DFT results

1. Pd2S (palladium sulfide) (space group P2_12_12, #18): r2SCAN+rVV10 density ρ 8.13 g/cm3, energy above the convex hull of competing phases 49 meV/atom, E_coh per atom 4.28 eV/atom, Fermi-level density of states 0.31 per eV per atom
2. CoGaNbO6 (space group P321): r2SCAN+U density ρ 5.94 g/cm3, energy above the convex hull of competing phases 145 meV/atom
3. VCu intermetallic (space group P4/mmm, #123): r²SCAN density ρ 7.09 g/cm3, energy above the convex hull of competing phases 162 meV/atom, E_coh per atom 4.12 eV/atom, Fermi-level density of states 0.30 per eV per atom
4. LuGa3O6 (lutetium gallium oxide) (space group I4_1/acd, #142): r²SCAN density ρ 7.20 g/cm3, energy above the convex hull of competing phases 94 meV/atom, E_coh per atom 5.45 eV/atom